First-principles data

Compound & Space group & Case & Theory & Remark & Result \\
\hline
Au2In & Cmc21 & Cd substituting for In, 1 in 12 & PBEsol & - & density of states within about 0.4 eV of the Fermi level 0.294 states/eV per atom \\
ZrNiSi2 & Cmcm & Al substituting for Ni, 1 in 8 & r2SCAN & - & lattice constant a 3.666 Å; lattice constant b 16.55 Å; lattice constant c 3.905 Å; mean distance from the doped site to its 5 nearest neighbours 2.449 Å; change in volume per atom 1.952 % \\
PbSn$_{4}$S$_{5}$ & I4 & neutral Sn on the S site ($\mathrm{Sn_{S}}$) (next to 1 Pb and 5 Sn), 30-atom cell, from the pure elements & r2SCAN & doubtful: the cells may differ in a second way, such as a distortion that only some of them made, so their differences needn't come from the stated change & formation energy 1.89 eV \\
Hf$_{2}$Au$_{3}$Cu & P4mm & - & PET-MAD-S 1.6 (machine-learned potential) & - & lowest optical phonon at the zone centre (negative if imaginary) 56.94 cm⁻¹ \\
MoW$_{3}$Si$_{4}$Ge$_{4}$ & Immm & - & PET-OMat-S (machine-learned potential) & - & transverse speed of sound in a polycrystal 3.711 km/s; elastic Debye temperature 500.2 K \\
TiV$_{2}$MoO$_{10}$ & P4 & neutral O monovacancy ($\mathrm{v_{O}}$) (next to 1 Mo), 28-atom cell & TM & - & calculated widest gap near the Fermi level 0.688 eV; calculated gap between filled and empty levels 0.228 eV \\
Heusler TiPd$_{2}$Al & - & Hf atom occupying a Ti lattice site ($\mathrm{Hf_{Ti}}$), 1 in 8 & HSE06 & - & density of states within about 0.4 eV of the Fermi level 0.536 states/eV per atom \\
SnGe$_{5}$ & P2$_{1}$/m & (001)-oriented surface, 10.1 Å film, hydrogen-capped & HISS & - & calculated smallest direct gap 0.864 eV \\
FePt & C2/m & (100)-oriented surface, 13.0 Å film & r2SCAN & - & work function 4.89 eV \\
PtCu$_{3}$ & P6$_{3}$/mmc & (0001)-oriented surface, 8.4 Å film & TM & - & work function 5.09 eV \\
YCuS$_{2}$ & P2$_{1}$2$_{1}$2$_{1}$ & (001)-oriented surface, 18.5 Å film & HSE06 & - & calculated smallest direct gap 2.110 eV \\
CaZn$_{2}$GaSi & I$\bar{4}$m2 & Pb atom occupying a Ga lattice site ($\mathrm{Pb_{Ga}}$), 1 in 5 & r²SCAN+SOC & - & density of states within about 0.4 eV of the Fermi level 0.244 states/eV per atom \\
H$_{2}$MnOCl$_{2}$ & Pnma & (100)-oriented surface, 8.9 Å film & HSE06 & - & calculated band gap 4.66 eV \\
IrAlF$_{6}$ & R$\bar{3}$ & (10$\bar{1}$0)-oriented surface, 7.1 Å film & r2SCAN & - & calculated band gap 0.70 eV \\
MgPd$_{5}$Al$_{4}$ & P4/mmm & (110)-oriented surface, 4.3 Å film & r2SCAN & - & mean distance to the nearest neighbour 2.569 Å; distance between the film's outermost nuclei 2.255 Å; shortest distance between two atoms 2.480 Å \\
Ti$_{4}$SiBi$_{2}$ & I4/mcm & (101)-oriented surface, 4.4 Å film & r2SCAN & - & surface energy 1.33 J/m² \\